Relaxed structures from a DFT study of these cases:
- interstitial N in Pt2Si (I4/mmm)
- off-center N on Si's site in Pt2Si (I4/mmm)
- the rearranged defect that began as N on Pt's site in Pt2Si (I4/mmm)
- interstitial N next to a vacancy of Si in Pt2Si (I4/mmm)

They can include metastable forms and reference structures, such as a clean host or a free molecule. Learned potentials proposed many of the starting structures, and made any amorphous part.

A periodic cell (NPt144Si72), relaxed in r2SCAN:
217
Lattice="11.8364 -11.8364 0 11.8364 11.8364 0 11.8364 0 11.9089" pbc="T T T"
Si 11.836 -11.629 0
N 11.836 -9.864 0
Si 11.836 -8.098 0
Si 7.965 -7.892 0
Si 15.708 -7.892 0
Si 7.891 -3.963 0
Si 11.836 -3.992 0
Si 15.782 -3.963 0
Si 3.945 -3.928 0
Si 19.727 -3.928 0
Si 3.872 0.001 0
Si 7.87 -0.01 0
Si 11.836 -0.021 0
Si 15.803 -0.01 0
Si 19.801 0.001 0
Si 7.87 3.956 0
Si 11.836 3.966 0
Si 15.803 3.956 0
Si 11.836 7.937 0
Pt 11.836 -5.96 1.477
Pt 7.897 -5.922 1.489
Pt 15.775 -5.922 1.489
Pt 9.868 -3.967 1.482
Pt 13.804 -3.967 1.482
Pt 5.918 -3.945 1.485
Pt 17.755 -3.945 1.485
Pt 3.939 -1.969 1.489
Pt 7.885 -1.981 1.478
Pt 11.836 -1.99 1.471
Pt 15.788 -1.981 1.478
Pt 19.734 -1.969 1.489
Pt 5.898 -0.001 1.477
Pt 9.857 -0.009 1.47
Pt 13.815 -0.009 1.47
Pt 17.775 -0.001 1.477
Pt 3.932 1.973 1.491
Pt 7.874 1.973 1.469
Pt 11.836 1.973 1.465
Pt 15.798 1.973 1.469
Pt 19.741 1.973 1.491
Pt 5.898 3.946 1.477
Pt 17.775 3.946 1.477
Pt 9.857 3.954 1.47
Pt 13.815 3.954 1.47
Pt 7.885 5.927 1.478
Pt 11.836 5.935 1.471
Pt 15.788 5.927 1.478
Pt 9.868 7.912 1.482
Pt 13.804 7.912 1.482
Pt 11.836 9.906 1.477
Pt 9.885 -7.914 1.553
Pt 13.788 -7.914 1.553
Pt 1.951 0.023 1.553
Pt 21.721 0.023 1.553
Pt 23.673 1.973 2.079
Si 9.841 1.973 2.935
Si 13.832 1.973 2.935
Si 9.876 -5.934 2.986
Si 13.797 -5.934 2.986
Si 17.746 -5.917 2.967
Si 5.909 -1.973 2.967
Si 9.855 -1.996 2.952
Si 13.817 -1.996 2.952
Si 17.763 -1.973 2.967
Si 21.712 -1.957 2.986
Si 5.895 1.973 2.966
Si 17.778 1.973 2.966
Si 9.855 5.942 2.952
Si 13.817 5.942 2.952
Si 17.763 5.919 2.967
Si 13.797 9.879 2.986
Si 13.936 -9.864 3.116
Si 21.573 1.973 3.116
Pt 19.725 -5.903 4.446
Pt 7.889 -1.988 4.446
Pt 11.836 -1.994 4.419
Pt 15.784 -1.988 4.446
Pt 9.854 -0.01 4.411
Pt 13.818 -0.01 4.411
Pt 7.883 1.973 4.418
Pt 11.836 1.973 4.366
Pt 15.79 1.973 4.418
Pt 9.854 3.955 4.411
Pt 13.818 3.955 4.411
Pt 11.836 5.939 4.419
Pt 15.784 5.933 4.446
Pt 13.819 -7.885 4.545
Pt 17.753 -7.882 4.457
Pt 11.836 -5.928 4.492
Pt 15.783 -5.914 4.467
Pt 9.865 -3.955 4.462
Pt 13.807 -3.955 4.462
Pt 17.755 -3.945 4.46
Pt 21.702 -3.936 4.462
Pt 19.727 -1.977 4.467
Pt 23.673 -1.963 4.492
Pt 5.917 -0.009 4.457
Pt 17.756 -0.009 4.457
Pt 21.69 -0.006 4.545
Pt 25.655 -0.006 4.545
Pt 17.756 3.954 4.457
Pt 21.69 3.952 4.545
Pt 19.727 5.922 4.467
Pt 13.807 7.9 4.462
Pt 17.755 7.891 4.46
Pt 15.783 9.86 4.467
Pt 15.824 -9.864 4.56
Pt 19.685 1.973 4.56
Pt 23.673 1.973 4.731
Si 19.715 -7.865 5.917
Si 7.879 -0.026 5.917
Si 11.836 -0.042 5.866
Si 15.794 -0.026 5.917
Si 11.836 3.988 5.866
Si 15.794 3.972 5.917
Si 15.794 -7.865 5.992
Si 11.836 -3.945 5.954
Si 15.784 -3.945 5.954
Si 19.726 -3.945 5.954
Si 23.673 -3.945 5.954
Si 19.715 -0.026 5.992
Si 23.673 -0.042 6.043
Si 27.63 -0.026 5.992
Si 19.715 3.972 5.992
Si 23.673 3.988 6.043
Si 15.784 7.891 5.954
Si 19.726 7.891 5.954
Pt 11.836 1.973 7.178
Pt 19.685 -9.864 7.349
Pt 15.824 1.973 7.349
Pt 21.69 -7.885 7.364
Pt 19.727 -5.914 7.442
Pt 23.673 -5.928 7.417
Pt 21.702 -3.955 7.447
Pt 25.644 -3.955 7.447
Pt 13.807 -3.936 7.447
Pt 17.755 -3.945 7.449
Pt 11.836 -1.963 7.417
Pt 15.783 -1.977 7.442
Pt 9.854 -0.006 7.364
Pt 13.819 -0.006 7.364
Pt 13.819 3.952 7.364
Pt 15.783 5.922 7.442
Pt 17.755 7.891 7.449
Pt 21.702 7.9 7.447
Pt 19.727 9.86 7.442
Pt 17.756 -7.882 7.452
Pt 15.784 -5.903 7.463
Pt 19.725 -1.988 7.463
Pt 23.673 -1.994 7.49
Pt 27.62 -1.988 7.463
Pt 17.753 -0.009 7.452
Pt 21.691 -0.01 7.498
Pt 25.655 -0.01 7.498
Pt 29.592 -0.009 7.452
Pt 19.719 1.973 7.49
Pt 23.673 1.973 7.543
Pt 27.626 1.973 7.49
Pt 17.753 3.954 7.452
Pt 21.691 3.955 7.498
Pt 25.655 3.955 7.498
Pt 19.725 5.933 7.463
Pt 23.673 5.939 7.49
Si 21.573 -9.864 8.793
Si 13.936 1.973 8.793
Si 17.763 -5.917 8.942
Si 21.712 -5.934 8.923
Si 25.633 -5.934 8.923
Si 13.797 -1.957 8.923
Si 17.746 -1.973 8.942
Si 29.6 -1.973 8.942
Si 17.731 1.973 8.943
Si 29.614 1.973 8.943
Si 17.746 5.919 8.942
Si 21.712 9.879 8.923
Si 21.692 -1.996 8.956
Si 25.654 -1.996 8.956
Si 21.677 1.973 8.974
Si 25.668 1.973 8.974
Si 21.692 5.942 8.956
Si 25.654 5.942 8.956
Pt 11.836 1.973 9.83
Pt 21.721 -7.914 10.356
Pt 25.624 -7.914 10.356
Pt 23.673 -5.96 10.432
Pt 19.734 -5.922 10.42
Pt 27.612 -5.922 10.42
Pt 21.705 -3.967 10.427
Pt 25.641 -3.967 10.427
Pt 17.755 -3.945 10.424
Pt 29.591 -3.945 10.424
Pt 15.775 -1.969 10.42
Pt 19.721 -1.981 10.431
Pt 23.673 -1.99 10.438
Pt 27.624 -1.981 10.431
Pt 31.57 -1.969 10.42
Pt 13.788 0.023 10.356
Pt 17.734 -0.001 10.432
Pt 21.694 -0.009 10.439
Pt 25.652 -0.009 10.439
Pt 29.611 -0.001 10.432
Pt 33.558 0.023 10.356
Pt 15.768 1.973 10.418
Pt 19.711 1.973 10.44
Pt 23.673 1.973 10.444
Pt 27.635 1.973 10.44
Pt 31.577 1.973 10.418
Pt 17.734 3.946 10.432
Pt 29.611 3.946 10.432
Pt 21.694 3.954 10.439
Pt 25.652 3.954 10.439
Pt 19.721 5.927 10.431
Pt 23.673 5.935 10.438
Pt 27.624 5.927 10.431
Pt 21.705 7.912 10.427
Pt 25.641 7.912 10.427
Pt 23.673 9.906 10.432

A periodic cell (NPt144Si72), relaxed in r2SCAN:
217
Lattice="11.8364 -11.8364 0 11.8364 11.8364 0 11.8364 0 11.9089" pbc="T T T"
Si 11.843 -11.772 0
N 10.897 -8.568 0
Si 7.96 -7.889 0
Si 15.719 -7.88 0
Si 12.209 -7.475 0
Si 7.908 -3.971 0
Si 11.85 -4.03 0
Si 3.954 -3.941 0
Si 15.778 -3.948 0
Si 19.726 -3.934 0
Si 3.932 0.015 0
Si 7.886 -0.007 0
Si 11.836 -0.016 0
Si 15.797 -0.002 0
Si 19.749 0.031 0
Si 7.881 3.944 0
Si 11.831 3.943 0
Si 15.797 3.945 0
Si 11.838 7.902 0
Pt 7.904 -5.929 1.498
Pt 15.79 -5.906 1.5
Pt 9.869 -3.959 1.502
Pt 5.925 -3.948 1.484
Pt 13.826 -3.938 1.502
Pt 17.76 -3.937 1.484
Pt 3.946 -1.969 1.483
Pt 7.893 -1.983 1.48
Pt 11.838 -1.993 1.474
Pt 15.792 -1.967 1.485
Pt 19.734 -1.96 1.481
Pt 1.975 0.002 1.496
Pt 5.913 0 1.482
Pt 9.863 -0.01 1.479
Pt 13.812 -0.008 1.475
Pt 17.768 0.008 1.484
Pt 21.712 0.012 1.495
Pt 3.935 1.977 1.501
Pt 7.884 1.97 1.481
Pt 11.835 1.967 1.478
Pt 15.79 1.972 1.48
Pt 19.746 1.988 1.5
Pt 5.904 3.946 1.475
Pt 9.859 3.944 1.488
Pt 13.812 3.944 1.477
Pt 17.77 3.945 1.478
Pt 7.885 5.92 1.478
Pt 11.836 5.92 1.48
Pt 15.791 5.918 1.479
Pt 9.864 7.898 1.479
Pt 13.812 7.897 1.479
Pt 11.839 9.877 1.476
Pt 11.861 -9.871 1.628
Pt 13.842 -7.883 1.642
Pt 9.888 -7.891 1.749
Pt 11.845 -5.874 1.685
Si 13.81 -9.899 3.046
Si 17.747 -5.914 2.969
Si 5.919 -1.974 2.966
Si 9.866 -1.987 2.967
Si 13.812 -1.981 2.969
Si 17.759 -1.968 2.968
Si 21.702 -1.959 2.966
Si 5.906 1.972 2.967
Si 9.856 1.963 2.958
Si 13.816 1.962 2.953
Si 17.769 1.974 2.968
Si 9.854 5.925 2.956
Si 13.82 5.926 2.954
Si 17.767 5.916 2.97
Si 13.809 9.874 2.97
Si 9.823 -5.888 3.074
Si 13.849 -5.889 3.059
Si 21.685 1.921 3.061
Pt 17.746 -7.893 4.449
Pt 19.721 -5.912 4.439
Pt 21.696 -3.939 4.437
Pt 9.859 -0.007 4.44
Pt 13.816 -0.006 4.437
Pt 7.884 1.965 4.445
Pt 11.838 1.962 4.425
Pt 15.787 1.968 4.442
Pt 9.856 3.944 4.439
Pt 13.817 3.944 4.421
Pt 11.838 5.925 4.422
Pt 15.788 5.921 4.442
Pt 13.815 7.896 4.441
Pt 15.786 -9.868 4.493
Pt 15.797 -5.915 4.508
Pt 9.859 -3.932 4.511
Pt 13.815 -3.933 4.506
Pt 17.752 -3.94 4.459
Pt 7.887 -1.974 4.455
Pt 11.837 -1.978 4.454
Pt 15.786 -1.973 4.46
Pt 19.724 -1.97 4.458
Pt 23.674 -1.966 4.454
Pt 5.913 -0.003 4.455
Pt 17.755 -0.003 4.46
Pt 21.696 -0.019 4.512
Pt 25.649 -0.013 4.506
Pt 19.715 1.963 4.501
Pt 17.76 3.943 4.458
Pt 19.705 5.927 4.515
Pt 17.753 7.897 4.458
Pt 15.785 9.867 4.458
Pt 13.814 -7.892 4.555
Pt 11.837 -5.911 4.571
Pt 23.669 1.969 4.551
Pt 21.684 3.948 4.571
Si 19.698 -7.894 5.916
Si 19.715 -3.93 5.934
Si 23.674 -3.924 5.917
Si 7.876 -0.013 5.935
Si 11.84 -0.017 5.92
Si 15.792 -0.007 5.939
Si 11.84 3.939 5.888
Si 15.799 3.941 5.923
Si 15.793 7.903 5.937
Si 15.799 -7.896 5.986
Si 11.838 -3.924 5.992
Si 15.793 -3.933 5.972
Si 19.712 -0.013 5.974
Si 23.677 -0.017 5.989
Si 27.628 -0.007 5.97
Si 19.698 3.943 5.993
Si 23.677 3.939 6.021
Si 19.715 7.906 5.975
Pt 21.684 -7.889 7.338
Pt 23.673 -5.911 7.338
Pt 19.715 -9.873 7.408
Pt 19.705 -5.909 7.394
Pt 21.695 -3.932 7.398
Pt 25.651 -3.933 7.403
Pt 27.623 -1.973 7.449
Pt 9.86 -0.019 7.397
Pt 13.813 -0.013 7.403
Pt 29.592 -0.003 7.449
Pt 11.832 1.969 7.358
Pt 15.786 1.968 7.416
Pt 13.814 3.944 7.354
Pt 15.797 5.921 7.401
Pt 17.752 7.896 7.45
Pt 17.76 -7.893 7.451
Pt 15.788 -5.915 7.467
Pt 13.815 -3.94 7.467
Pt 17.753 -3.939 7.451
Pt 11.837 -1.966 7.455
Pt 15.785 -1.97 7.451
Pt 19.723 -1.974 7.453
Pt 23.673 -1.978 7.455
Pt 17.749 -0.003 7.454
Pt 21.695 -0.007 7.469
Pt 25.652 -0.006 7.472
Pt 19.72 1.965 7.464
Pt 23.674 1.962 7.484
Pt 27.624 1.968 7.466
Pt 17.746 3.943 7.46
Pt 21.692 3.944 7.47
Pt 25.654 3.944 7.487
Pt 19.721 5.924 7.469
Pt 23.674 5.925 7.486
Pt 21.696 7.897 7.472
Pt 19.724 9.866 7.451
Si 21.685 -9.915 8.848
Si 21.659 -5.888 8.835
Si 25.686 -5.889 8.85
Si 17.767 -5.92 8.939
Si 13.809 -1.962 8.939
Si 17.755 -1.974 8.943
Si 21.702 -1.987 8.942
Si 25.648 -1.981 8.94
Si 29.596 -1.968 8.941
Si 13.81 1.937 8.863
Si 17.743 1.972 8.941
Si 29.605 1.974 8.941
Si 17.747 5.922 8.94
Si 21.702 9.877 8.943
Si 21.692 1.963 8.951
Si 25.653 1.962 8.956
Si 21.69 5.925 8.953
Si 25.656 5.926 8.955
Pt 21.725 -7.891 10.16
Pt 23.681 -5.874 10.224
Pt 23.697 -9.871 10.281
Pt 25.679 -7.883 10.267
Pt 19.74 -5.929 10.411
Pt 27.626 -5.906 10.409
Pt 21.705 -3.959 10.407
Pt 17.761 -3.948 10.425
Pt 25.662 -3.938 10.407
Pt 29.597 -3.937 10.425
Pt 15.782 -1.969 10.426
Pt 19.73 -1.983 10.428
Pt 23.674 -1.993 10.435
Pt 27.629 -1.967 10.424
Pt 31.57 -1.96 10.428
Pt 13.811 0.002 10.413
Pt 17.75 0 10.427
Pt 21.699 -0.01 10.43
Pt 25.648 -0.008 10.433
Pt 29.604 0.008 10.425
Pt 33.548 0.012 10.414
Pt 15.771 1.977 10.408
Pt 19.72 1.97 10.428
Pt 23.672 1.967 10.431
Pt 27.627 1.972 10.429
Pt 31.582 1.988 10.409
Pt 17.74 3.946 10.434
Pt 21.695 3.944 10.421
Pt 25.649 3.944 10.432
Pt 29.606 3.945 10.43
Pt 19.721 5.92 10.431
Pt 23.672 5.92 10.429
Pt 27.627 5.918 10.43
Pt 21.7 7.898 10.43
Pt 25.648 7.897 10.43
Pt 23.675 9.877 10.433

A periodic cell (NPt144Si71), relaxed in r2SCAN:
216
Lattice="11.8364 -11.8364 0 11.8364 11.8364 0 11.8364 0 11.9089" pbc="T T T"
Si 7.889 -3.947 -0.001
Si 11.836 -3.949 -0.001
Si 15.783 -3.947 -0.001
Si 7.887 0 -0.001
Si 11.836 0 0.005
Si 15.785 0 -0.001
Si 7.889 3.947 -0.001
Si 11.836 3.949 -0.001
Si 15.783 3.947 -0.001
N 23.673 0 0.797
Pt 11.836 -9.862 1.421
Pt 1.974 0 1.421
Pt 21.698 0 1.421
Pt 11.836 9.862 1.421
Pt 9.874 -7.892 1.481
Pt 13.799 -7.892 1.481
Pt 7.893 -5.921 1.489
Pt 11.836 -5.922 1.478
Pt 15.78 -5.921 1.489
Pt 5.915 -3.944 1.489
Pt 9.862 -3.948 1.488
Pt 13.81 -3.948 1.488
Pt 17.757 -3.944 1.489
Pt 3.944 -1.963 1.481
Pt 7.888 -1.974 1.488
Pt 11.836 -1.975 1.488
Pt 15.785 -1.974 1.488
Pt 19.728 -1.963 1.481
Pt 5.914 0 1.478
Pt 9.861 0 1.488
Pt 13.811 0 1.488
Pt 17.759 0 1.478
Pt 3.944 1.963 1.481
Pt 7.888 1.974 1.488
Pt 11.836 1.975 1.488
Pt 15.785 1.974 1.488
Pt 19.728 1.963 1.481
Pt 5.915 3.944 1.489
Pt 9.862 3.948 1.488
Pt 13.81 3.948 1.488
Pt 17.757 3.944 1.489
Pt 7.893 5.921 1.489
Pt 11.836 5.922 1.478
Pt 15.78 5.921 1.489
Pt 9.874 7.892 1.481
Pt 13.799 7.892 1.481
Si 13.807 -9.865 2.972
Si 9.867 -5.92 2.976
Si 13.806 -5.92 2.976
Si 17.755 -5.918 2.978
Si 5.916 -1.969 2.976
Si 9.859 -1.977 2.975
Si 13.814 -1.977 2.975
Si 17.756 -1.969 2.976
Si 21.702 -1.971 2.972
Si 5.916 1.969 2.976
Si 9.859 1.977 2.975
Si 13.814 1.977 2.975
Si 17.756 1.969 2.976
Si 21.702 1.971 2.972
Si 9.867 5.92 2.976
Si 13.806 5.92 2.976
Si 17.755 5.918 2.978
Si 13.807 9.865 2.972
Pt 15.778 -9.866 4.462
Pt 13.807 -7.894 4.462
Pt 17.754 -7.892 4.466
Pt 11.836 -5.921 4.465
Pt 15.781 -5.919 4.466
Pt 19.728 -5.918 4.466
Pt 9.863 -3.947 4.47
Pt 13.809 -3.947 4.47
Pt 17.755 -3.945 4.466
Pt 21.702 -3.942 4.462
Pt 7.89 -1.973 4.47
Pt 11.836 -1.975 4.455
Pt 15.783 -1.973 4.47
Pt 19.731 -1.97 4.462
Pt 23.673 -1.966 4.455
Pt 5.916 0 4.465
Pt 9.861 0 4.455
Pt 13.811 0 4.455
Pt 17.757 0 4.465
Pt 21.707 0 4.455
Pt 25.638 0 4.455
Pt 7.89 1.973 4.47
Pt 11.836 1.975 4.455
Pt 15.783 1.973 4.47
Pt 19.731 1.97 4.462
Pt 23.673 1.966 4.455
Pt 9.863 3.947 4.47
Pt 13.809 3.947 4.47
Pt 17.755 3.945 4.466
Pt 21.702 3.942 4.462
Pt 11.836 5.921 4.465
Pt 15.781 5.919 4.466
Pt 19.728 5.918 4.466
Pt 13.807 7.894 4.462
Pt 17.754 7.892 4.466
Pt 15.778 9.866 4.462
Si 11.836 0 5.94
Si 15.781 -7.892 5.953
Si 19.73 -7.893 5.958
Si 11.836 -3.948 5.955
Si 15.779 -3.943 5.958
Si 19.729 -3.944 5.953
Si 23.673 -3.939 5.954
Si 7.888 0 5.955
Si 15.785 0 5.955
Si 19.734 0 5.954
Si 23.673 0 5.957
Si 27.611 0 5.954
Si 11.836 3.948 5.955
Si 15.779 3.943 5.958
Si 19.729 3.944 5.953
Si 23.673 3.939 5.954
Si 15.781 7.892 5.953
Si 19.73 7.893 5.958
Pt 17.755 -7.892 7.44
Pt 15.781 -5.918 7.44
Pt 19.728 -5.918 7.44
Pt 23.673 -5.918 7.442
Pt 17.754 -3.945 7.44
Pt 21.7 -3.944 7.441
Pt 25.645 -3.944 7.441
Pt 11.836 -1.97 7.419
Pt 19.728 -1.972 7.441
Pt 27.617 -1.972 7.441
Pt 9.866 0 7.419
Pt 13.806 0 7.419
Pt 17.755 0 7.442
Pt 29.59 0 7.442
Pt 11.836 1.97 7.419
Pt 19.728 1.972 7.441
Pt 27.617 1.972 7.441
Pt 17.754 3.945 7.44
Pt 21.7 3.944 7.441
Pt 25.645 3.944 7.441
Pt 15.781 5.918 7.44
Pt 19.728 5.918 7.44
Pt 23.673 5.918 7.442
Pt 17.755 7.892 7.44
Pt 19.733 -9.866 7.451
Pt 21.702 -7.896 7.451
Pt 13.807 -3.94 7.451
Pt 15.776 -1.971 7.451
Pt 23.673 -1.973 7.454
Pt 21.7 0 7.454
Pt 25.645 0 7.454
Pt 15.776 1.971 7.451
Pt 23.673 1.973 7.454
Pt 13.807 3.94 7.451
Pt 21.702 7.896 7.451
Pt 19.733 9.866 7.451
Si 21.719 -9.883 8.946
Si 17.755 -5.918 8.928
Si 21.698 -5.917 8.929
Si 25.648 -5.917 8.929
Si 13.79 -1.953 8.946
Si 17.756 -1.975 8.929
Si 21.699 -1.974 8.936
Si 25.647 -1.974 8.936
Si 29.59 -1.975 8.929
Si 13.79 1.953 8.946
Si 17.756 1.975 8.929
Si 21.699 1.974 8.936
Si 25.647 1.974 8.936
Si 29.59 1.975 8.929
Si 17.755 5.918 8.928
Si 21.698 5.917 8.929
Si 25.648 5.917 8.929
Si 21.719 9.883 8.946
Pt 23.673 -9.866 10.384
Pt 21.691 -7.887 10.416
Pt 25.655 -7.887 10.416
Pt 19.724 -5.916 10.418
Pt 23.673 -5.917 10.412
Pt 27.621 -5.916 10.418
Pt 17.757 -3.949 10.418
Pt 21.7 -3.946 10.42
Pt 25.646 -3.946 10.42
Pt 29.588 -3.949 10.418
Pt 15.786 -1.982 10.416
Pt 19.727 -1.973 10.42
Pt 23.673 -1.973 10.428
Pt 27.619 -1.973 10.42
Pt 31.56 -1.982 10.416
Pt 13.807 0 10.384
Pt 17.756 0 10.412
Pt 21.7 0 10.428
Pt 25.646 0 10.428
Pt 29.59 0 10.412
Pt 33.539 0 10.384
Pt 15.786 1.982 10.416
Pt 19.727 1.973 10.42
Pt 23.673 1.973 10.428
Pt 27.619 1.973 10.42
Pt 31.56 1.982 10.416
Pt 17.757 3.949 10.418
Pt 21.7 3.946 10.42
Pt 25.646 3.946 10.42
Pt 29.588 3.949 10.418
Pt 19.724 5.916 10.418
Pt 23.673 5.917 10.412
Pt 27.621 5.916 10.418
Pt 21.691 7.887 10.416
Pt 25.655 7.887 10.416
Pt 23.673 9.866 10.384
Si 19.726 -7.89 11.907
Si 23.673 -7.905 11.865
Si 15.783 -3.946 11.907
Si 15.768 0 11.865
Si 31.577 0 11.865
Si 15.783 3.946 11.907
Si 19.726 7.89 11.907
Si 23.673 7.905 11.865

A periodic cell (NPt144Si71), relaxed in r2SCAN:
216
Lattice="11.8364 -11.8364 0 11.8364 11.8364 0 11.8364 0 11.9089" pbc="T T T"
Si 7.901 -7.886 0
Si 11.845 -7.905 0
Si 15.776 -3.951 0
Si 3.951 -3.935 0
Si 7.896 -3.941 0
Si 11.836 -3.942 0
Si 3.932 0.009 0
Si 7.894 0 0
Si 11.835 -0.001 0
Si 15.78 -0.001 0
Si 19.775 -0.001 0
N 0.548 0.548 0
Si 3.938 3.938 0
Si 7.885 3.939 0
Si 11.835 3.944 0
Si 15.783 3.947 0
Si 7.876 7.876 0
Si 11.835 7.938 0
Pt 11.832 -9.904 1.508
Pt 9.878 -7.899 1.493
Pt 13.806 -7.896 1.492
Pt 7.898 -5.918 1.489
Pt 11.838 -5.919 1.487
Pt 15.777 -5.922 1.491
Pt 17.745 -3.953 1.49
Pt 5.918 -3.938 1.489
Pt 9.866 -3.944 1.492
Pt 13.807 -3.946 1.491
Pt 3.937 -1.959 1.493
Pt 7.893 -1.97 1.492
Pt 11.836 -1.972 1.494
Pt 15.78 -1.974 1.487
Pt 19.717 -1.986 1.475
Pt 1.932 -0.004 1.508
Pt 5.917 0.002 1.487
Pt 9.865 0 1.494
Pt 13.809 0 1.492
Pt 17.762 0 1.475
Pt 21.693 -0.012 1.498
Pt 3.94 1.969 1.492
Pt 7.89 1.971 1.491
Pt 11.836 1.973 1.492
Pt 15.782 1.973 1.487
Pt 19.726 1.98 1.478
Pt 5.914 3.941 1.491
Pt 9.863 3.943 1.487
Pt 13.809 3.946 1.487
Pt 17.756 3.95 1.485
Pt 7.883 5.909 1.49
Pt 11.836 5.926 1.475
Pt 15.786 5.919 1.485
Pt 9.851 7.881 1.475
Pt 13.816 7.89 1.478
Pt 11.824 9.857 1.498
Si 21.709 -1.963 2.945
Si 13.811 -9.862 2.99
Si 9.869 -5.916 2.979
Si 13.807 -5.919 2.981
Si 17.75 -5.923 2.979
Si 5.92 -1.967 2.979
Si 9.863 -1.973 2.984
Si 13.808 -1.975 2.981
Si 17.752 -1.974 2.969
Si 21.697 1.946 2.963
Si 5.918 1.97 2.981
Si 9.862 1.972 2.981
Si 13.809 1.973 2.978
Si 17.756 1.972 2.967
Si 9.863 5.916 2.969
Si 13.809 5.92 2.967
Si 17.758 5.921 2.975
Si 13.783 9.861 2.963
Pt 21.701 -3.94 4.444
Pt 19.732 -1.972 4.444
Pt 15.785 -9.861 4.474
Pt 13.811 -7.888 4.474
Pt 17.756 -7.891 4.47
Pt 11.835 -5.918 4.472
Pt 15.782 -5.917 4.47
Pt 19.728 -5.918 4.464
Pt 9.864 -3.945 4.477
Pt 13.808 -3.946 4.474
Pt 17.755 -3.945 4.464
Pt 7.891 -1.972 4.477
Pt 11.836 -1.973 4.474
Pt 15.782 -1.974 4.466
Pt 23.67 -1.969 4.465
Pt 5.918 -0.001 4.472
Pt 9.863 0 4.474
Pt 13.81 0 4.47
Pt 17.756 -0.001 4.452
Pt 21.704 -0.002 4.465
Pt 25.653 -0.002 4.471
Pt 7.89 1.971 4.474
Pt 11.837 1.974 4.47
Pt 15.784 1.974 4.463
Pt 19.729 1.972 4.454
Pt 23.671 1.98 4.471
Pt 9.862 3.946 4.466
Pt 13.81 3.948 4.463
Pt 17.758 3.946 4.459
Pt 21.698 3.944 4.461
Pt 11.835 5.919 4.452
Pt 15.783 5.921 4.459
Pt 19.729 5.921 4.466
Pt 13.808 7.893 4.454
Pt 17.757 7.892 4.466
Pt 15.78 9.862 4.461
Si 19.73 -3.943 5.944
Si 23.671 -3.947 5.942
Si 19.726 -0.002 5.942
Si 23.676 0.003 5.949
Si 15.786 3.95 5.947
Si 15.786 -7.886 5.962
Si 19.729 -7.89 5.959
Si 11.834 -3.947 5.967
Si 15.783 -3.944 5.959
Si 7.889 -0.002 5.967
Si 11.84 0.003 5.96
Si 15.789 -0.003 5.95
Si 27.625 -0.003 5.959
Si 19.729 3.946 5.95
Si 11.833 3.952 5.95
Si 23.67 3.952 5.959
Si 15.783 7.892 5.95
Si 19.73 7.894 5.965
Pt 17.758 -7.89 7.45
Pt 21.698 -7.893 7.448
Pt 15.783 -5.915 7.45
Pt 19.729 -5.915 7.443
Pt 23.672 -5.918 7.437
Pt 17.757 -3.944 7.443
Pt 21.7 -3.945 7.432
Pt 25.644 -3.946 7.435
Pt 11.834 -1.969 7.443
Pt 15.78 -1.975 7.448
Pt 19.728 -1.972 7.432
Pt 23.673 -1.973 7.435
Pt 27.619 -1.974 7.443
Pt 9.868 -0.002 7.443
Pt 13.817 -0.002 7.438
Pt 17.755 -0.001 7.437
Pt 21.699 0 7.435
Pt 25.647 0 7.439
Pt 11.834 1.98 7.438
Pt 15.785 1.975 7.435
Pt 19.727 1.971 7.435
Pt 23.673 1.974 7.439
Pt 27.621 1.974 7.446
Pt 13.811 3.949 7.435
Pt 17.756 3.946 7.439
Pt 21.698 3.946 7.443
Pt 25.646 3.948 7.446
Pt 15.782 5.919 7.439
Pt 19.728 5.918 7.445
Pt 17.755 7.891 7.445
Pt 19.729 -9.864 7.455
Pt 13.808 -3.943 7.455
Pt 29.592 -0.001 7.457
Pt 23.672 5.919 7.457
Pt 21.701 7.896 7.465
Pt 19.732 9.864 7.465
Si 21.697 -9.89 8.946
Si 17.758 -5.915 8.934
Si 21.705 -5.916 8.929
Si 25.643 -5.919 8.928
Si 13.783 -1.976 8.946
Si 17.756 -1.967 8.929
Si 21.699 -1.973 8.924
Si 25.645 -1.975 8.928
Si 29.589 -1.974 8.94
Si 13.811 1.975 8.919
Si 17.754 1.97 8.928
Si 21.698 1.972 8.928
Si 25.646 1.973 8.931
Si 29.593 1.972 8.942
Si 17.75 5.914 8.93
Si 21.699 5.916 8.94
Si 25.645 5.92 8.942
Si 21.709 9.873 8.964
Pt 23.668 -9.904 10.401
Pt 21.714 -7.899 10.416
Pt 25.642 -7.896 10.417
Pt 19.735 -5.918 10.42
Pt 23.675 -5.919 10.421
Pt 27.614 -5.922 10.418
Pt 29.581 -3.953 10.419
Pt 17.755 -3.938 10.42
Pt 21.702 -3.944 10.417
Pt 25.644 -3.946 10.418
Pt 15.773 -1.959 10.416
Pt 19.729 -1.97 10.417
Pt 23.673 -1.972 10.415
Pt 27.616 -1.974 10.422
Pt 31.553 -1.986 10.434
Pt 13.768 -0.004 10.401
Pt 17.753 0.002 10.421
Pt 21.701 0 10.415
Pt 25.645 0 10.417
Pt 29.598 0 10.434
Pt 33.53 -0.012 10.411
Pt 15.777 1.969 10.417
Pt 19.727 1.971 10.418
Pt 23.673 1.973 10.417
Pt 27.619 1.973 10.421
Pt 31.563 1.98 10.431
Pt 17.75 3.941 10.418
Pt 21.699 3.943 10.422
Pt 25.646 3.946 10.421
Pt 29.592 3.95 10.424
Pt 19.719 5.909 10.419
Pt 23.673 5.926 10.434
Pt 27.623 5.919 10.424
Pt 21.687 7.881 10.434
Pt 25.653 7.89 10.431
Pt 23.661 9.857 10.411
